Calculated properties

Compound  Space group  System  Method  Quadrupole coupling eQVzz/h of ²⁷Al [MHz]  Net spin on the atom (in its Voronoi cell) [electrons]
alpha-Al2O3  R-3c  Ru on Al's site, charge +2, spin 3/2, about C3 symmetry, nucleus: Al with 6 O at 1.84 to 1.96 Å, 3.33 Å from the atom with the most spin, mean of 3 alike  PBEsol on HSE06 geometries  -2.16  0.006
2H-aluminium nitride  -  Al-site Zr paired with a vacancy on the N sublattice, charge +1, spin 1/2, about Cs symmetry, nucleus: Al with 4 N at 1.89 to 1.90 Å, 3.19 Å from the atom with the most spin  DD-PBE0 on HSE06 geometries  1.22  0.033